First-principles data

## BiCrF6 in R-3
PBEsol results
largest spin moment on one atom: 2.496 μB

## V2SnPtS8 in P3m1
optB88-vdW results
largest spin moment on one atom: 1.110 μB

## Fe2AlGa3 in C2
PBEsol+SOC results
largest spin moment on one atom: 1.172 μB
largest orbital moment on one atom, in size: 0.037 μB

## RuCuBi2O6 in R3, at a pressure of 4 GPa
HISS results
remark: not the ground state
largest spin moment on one atom: 1.771 μB